According to DFT-r2SCAN, an O atom (bonded to 3 Ga; 3.74 Å from the defect) at an O vacancy holding one H (charge +1; as H on metal; the missing O was bonded to 3 Ga; nearest metals Ga at 1.8 Å, Ga at 1.8 Å, Ga at 2.2 Å, Ga at 3.5 Å and Ga at 3.9 Å) in a-In-Ga-O (cation ratio In:Ga = 1:5) (remark: not checked against measurements; a learned potential made the glass; without the cell's charged background, about 0.2 eV higher per unit of positive charge; with the core hole its sign may differ) has an initial-state O 1s binding-energy shift (relative to its element's mean in the defect-free film) of 1.01 eV and an initial-state O 1s binding-energy shift (relative to the same atom without the defect) of 0.00 eV. At the DFT-r2SCAN level, an O atom (bonded to 2 In and 2 Zn; 3.34 Å from the defect) at an O vacancy holding two H (charge 0; as two H on metals; the missing O was bonded to 2 Ga and 1 Zn; nearest metals Zn at 1.8 Å, Ga at 2.0 Å, Ga at 2.2 Å, In at 3.6 Å and Zn at 3.7 Å) in a-InGaZnO4 (cooling rate 270 K/ps) (remark: not checked against measurements; a learned potential made the glass; includes a lasting rearrangement of the glass; with the core hole its sign may differ) shows an initial-state O 1s binding-energy shift (relative to its element's mean in the defect-free film) of -0.21 eV and an initial-state O 1s binding-energy shift (relative to the same atom without the defect) of -0.02 eV.